Relaxed structures from a DFT study of cyclo[CH(O)CHCHCH2CHCH] adsorbed on Rh(100)

They can include metastable forms and reference structures, such as a clean host or a free molecule. Learned potentials proposed many of the starting structures, and made any amorphous part.

A slab (C6H7ORh80), relaxed in rev-vdW-DF2 with the first 48 atoms held:
94
Lattice="10.7803 0 0 0 10.7803 0 0 0 25" pbc="T T F"
Rh 0 0 6
Rh 2.695 0 6
Rh 5.39 0 6
Rh 8.085 0 6
Rh 0 2.695 6
Rh 2.695 2.695 6
Rh 5.39 2.695 6
Rh 8.085 2.695 6
Rh 0 5.39 6
Rh 2.695 5.39 6
Rh 5.39 5.39 6
Rh 8.085 5.39 6
Rh 0 8.085 6
Rh 2.695 8.085 6
Rh 5.39 8.085 6
Rh 8.085 8.085 6
Rh 1.347 1.347 7.906
Rh 4.043 1.347 7.906
Rh 6.738 1.347 7.906
Rh 9.433 1.347 7.906
Rh 1.347 4.043 7.906
Rh 4.043 4.043 7.906
Rh 6.738 4.043 7.906
Rh 9.433 4.043 7.906
Rh 1.347 6.738 7.906
Rh 4.043 6.738 7.906
Rh 6.738 6.738 7.906
Rh 9.433 6.738 7.906
Rh 1.347 9.433 7.906
Rh 4.043 9.433 7.906
Rh 6.738 9.433 7.906
Rh 9.433 9.433 7.906
Rh 0 0 9.811
Rh 2.695 0 9.811
Rh 5.39 0 9.811
Rh 8.085 0 9.811
Rh 0 2.695 9.811
Rh 2.695 2.695 9.811
Rh 5.39 2.695 9.811
Rh 8.085 2.695 9.811
Rh 0 5.39 9.811
Rh 2.695 5.39 9.811
Rh 5.39 5.39 9.811
Rh 8.085 5.39 9.811
Rh 0 8.085 9.811
Rh 2.695 8.085 9.811
Rh 5.39 8.085 9.811
Rh 8.085 8.085 9.811
Rh 4.034 1.338 11.732
Rh 6.738 1.347 11.722
Rh 9.441 1.338 11.732
Rh 1.347 4.034 11.725
Rh 4.047 4.042 11.717
Rh 6.738 4.045 11.716
Rh 9.428 4.042 11.717
Rh 1.348 6.743 11.734
Rh 4.035 6.749 11.733
Rh 6.738 6.735 11.72
Rh 9.44 6.749 11.733
Rh 4.024 9.427 11.748
Rh 6.738 9.434 11.724
Rh 9.452 9.427 11.748
Rh 1.348 1.337 11.764
Rh 1.348 9.453 11.766
Rh 5.402 0.005 13.539
Rh 8.074 0.005 13.539
Rh 2.717 2.723 13.54
Rh 5.401 2.698 13.545
Rh 8.075 2.698 13.545
Rh 10.758 2.723 13.54
Rh 2.703 5.377 13.534
Rh 10.772 5.377 13.534
Rh 5.405 8.083 13.546
Rh 8.07 8.083 13.546
Rh 5.393 5.388 13.551
Rh 8.082 5.388 13.551
Rh 2.748 8.063 13.621
Rh 10.727 8.064 13.621
Rh 2.732 0.034 13.733
Rh 10.744 0.034 13.734
O 1.347 8.063 15.169
C 0.089 10.053 15.749
C 2.607 10.052 15.748
C 0.093 0.692 15.816
C 2.605 0.69 15.816
H 1.351 2.459 15.804
C 1.348 9.257 15.989
H 3.533 9.517 15.987
H 9.944 9.52 15.989
H 3.545 1.187 16.079
H 9.935 1.19 16.078
C 1.35 1.425 16.208
H 1.348 8.887 17.039
H 1.35 1.553 17.314

A slab (C6H7ORh80), relaxed in rev-vdW-DF2 with the first 48 atoms held:
94
Lattice="10.7803 0 0 0 10.7803 0 0 0 25" pbc="T T F"
Rh 0 0 6
Rh 2.695 0 6
Rh 5.39 0 6
Rh 8.085 0 6
Rh 0 2.695 6
Rh 2.695 2.695 6
Rh 5.39 2.695 6
Rh 8.085 2.695 6
Rh 0 5.39 6
Rh 2.695 5.39 6
Rh 5.39 5.39 6
Rh 8.085 5.39 6
Rh 0 8.085 6
Rh 2.695 8.085 6
Rh 5.39 8.085 6
Rh 8.085 8.085 6
Rh 1.347 1.347 7.906
Rh 4.043 1.347 7.906
Rh 6.738 1.347 7.906
Rh 9.433 1.347 7.906
Rh 1.347 4.043 7.906
Rh 4.043 4.043 7.906
Rh 6.738 4.043 7.906
Rh 9.433 4.043 7.906
Rh 1.347 6.738 7.906
Rh 4.043 6.738 7.906
Rh 6.738 6.738 7.906
Rh 9.433 6.738 7.906
Rh 1.347 9.433 7.906
Rh 4.043 9.433 7.906
Rh 6.738 9.433 7.906
Rh 9.433 9.433 7.906
Rh 0 0 9.811
Rh 2.695 0 9.811
Rh 5.39 0 9.811
Rh 8.085 0 9.811
Rh 0 2.695 9.811
Rh 2.695 2.695 9.811
Rh 5.39 2.695 9.811
Rh 8.085 2.695 9.811
Rh 0 5.39 9.811
Rh 2.695 5.39 9.811
Rh 5.39 5.39 9.811
Rh 8.085 5.39 9.811
Rh 0 8.085 9.811
Rh 2.695 8.085 9.811
Rh 5.39 8.085 9.811
Rh 8.085 8.085 9.811
Rh 1.357 1.351 11.731
Rh 6.736 1.354 11.739
Rh 9.439 1.354 11.714
Rh 1.346 4.04 11.72
Rh 4.04 4.029 11.737
Rh 6.726 4.042 11.741
Rh 9.422 4.048 11.718
Rh 1.347 6.743 11.717
Rh 4.046 6.746 11.734
Rh 9.426 6.736 11.717
Rh 6.721 6.752 11.748
Rh 4.046 9.428 11.747
Rh 6.743 9.43 11.741
Rh 9.442 9.431 11.719
Rh 1.366 9.452 11.738
Rh 4.049 1.324 11.764
Rh 0.003 0.004 13.543
Rh 8.139 0.011 13.529
Rh 10.753 2.705 13.537
Rh 2.682 5.402 13.539
Rh 10.777 5.392 13.548
Rh 2.661 8.065 13.543
Rh 8.114 8.075 13.546
Rh 10.778 8.086 13.546
Rh 5.477 0.057 13.633
Rh 2.643 2.735 13.579
Rh 8.087 2.706 13.552
Rh 5.379 5.383 13.556
Rh 8.082 5.388 13.553
Rh 5.351 7.992 13.64
Rh 5.332 2.692 13.658
Rh 2.679 10.762 13.731
O 5.552 9.379 15.154
H 2.693 2.911 15.535
C 5.449 0.819 15.668
C 4.756 2.087 15.67
C 3.3 10.273 15.748
C 2.589 0.725 15.757
H 6.505 0.847 15.963
C 3.281 2.042 16
C 4.785 10.266 16.01
H 1.535 0.708 16.053
H 5.294 2.922 16.145
H 2.77 9.366 16.064
H 3.151 2.316 17.071
H 4.972 9.945 17.059

A slab (C6H7ORh80), relaxed in rev-vdW-DF2 with the first 48 atoms held:
94
Lattice="10.7803 0 0 0 10.7803 0 0 0 25" pbc="T T F"
Rh 0 0 6
Rh 2.695 0 6
Rh 5.39 0 6
Rh 8.085 0 6
Rh 0 2.695 6
Rh 2.695 2.695 6
Rh 5.39 2.695 6
Rh 8.085 2.695 6
Rh 0 5.39 6
Rh 2.695 5.39 6
Rh 5.39 5.39 6
Rh 8.085 5.39 6
Rh 0 8.085 6
Rh 2.695 8.085 6
Rh 5.39 8.085 6
Rh 8.085 8.085 6
Rh 1.347 1.347 7.906
Rh 4.043 1.347 7.906
Rh 6.738 1.347 7.906
Rh 9.433 1.347 7.906
Rh 1.347 4.043 7.906
Rh 4.043 4.043 7.906
Rh 6.738 4.043 7.906
Rh 9.433 4.043 7.906
Rh 1.347 6.738 7.906
Rh 4.043 6.738 7.906
Rh 6.738 6.738 7.906
Rh 9.433 6.738 7.906
Rh 1.347 9.433 7.906
Rh 4.043 9.433 7.906
Rh 6.738 9.433 7.906
Rh 9.433 9.433 7.906
Rh 0 0 9.811
Rh 2.695 0 9.811
Rh 5.39 0 9.811
Rh 8.085 0 9.811
Rh 0 2.695 9.811
Rh 2.695 2.695 9.811
Rh 5.39 2.695 9.811
Rh 8.085 2.695 9.811
Rh 0 5.39 9.811
Rh 2.695 5.39 9.811
Rh 5.39 5.39 9.811
Rh 8.085 5.39 9.811
Rh 0 8.085 9.811
Rh 2.695 8.085 9.811
Rh 5.39 8.085 9.811
Rh 8.085 8.085 9.811
Rh 1.339 1.338 11.732
Rh 4.043 1.347 11.722
Rh 6.747 1.338 11.732
Rh 1.352 4.042 11.717
Rh 4.043 4.045 11.716
Rh 6.733 4.042 11.717
Rh 9.433 4.034 11.725
Rh 1.34 6.749 11.733
Rh 4.043 6.735 11.72
Rh 6.745 6.749 11.733
Rh 9.433 6.742 11.733
Rh 1.329 9.426 11.748
Rh 4.043 9.434 11.724
Rh 6.757 9.426 11.748
Rh 9.433 1.337 11.764
Rh 9.433 9.453 11.766
Rh 2.706 0.004 13.539
Rh 5.379 0.004 13.539
Rh 0.022 2.722 13.54
Rh 2.705 2.698 13.545
Rh 5.38 2.698 13.545
Rh 8.064 2.722 13.54
Rh 0.008 5.377 13.534
Rh 8.077 5.377 13.534
Rh 2.71 8.082 13.546
Rh 5.375 8.082 13.546
Rh 2.699 5.388 13.551
Rh 5.387 5.388 13.551
Rh 0.053 8.063 13.62
Rh 8.032 8.063 13.62
Rh 0.037 0.034 13.734
Rh 8.049 0.035 13.735
O 9.433 8.059 15.167
C 8.176 10.048 15.749
C 10.694 10.046 15.747
C 8.18 0.686 15.818
C 10.692 0.684 15.817
H 9.438 2.453 15.814
C 9.434 9.252 15.988
H 0.839 9.509 15.984
H 7.25 9.514 15.987
H 0.852 1.18 16.079
H 7.242 1.185 16.081
C 9.437 1.418 16.214
H 9.435 8.88 17.037
H 9.438 1.539 17.321
